La2O2(O2) (P-1) by r2SCAN+rVV10 (remark: without LO-TO splitting) → highest zone-center phonon frequency 932 cm⁻¹
Li2TiMoO6 (R3) by r2SCANh (remark: without LO-TO splitting) → highest zone-center phonon frequency 853 cm⁻¹
ordered Cd0.5Zn0.5Te (I-42d) by HSE06+D3 (remark: without LO-TO splitting) → highest zone-center phonon frequency 193 cm⁻¹
Sc6IrO12 (R-3) by r²SCAN (remark: without LO-TO splitting) → highest zone-center phonon frequency 757 cm⁻¹